r2SCAN gives the Be_Ga-Al_Ga associate in β-Ga2O3 (charge 0, at a 6-fold site of Ga and a 4-fold site of Ga, C1 symmetry) an average distance between the defect Be atom and 3 neighboring O atoms of 1.636 Å, an average distance between the defect Al atom and 4 neighboring O atoms of 1.909 Å and a total spin magnetic moment of 1 μ_B.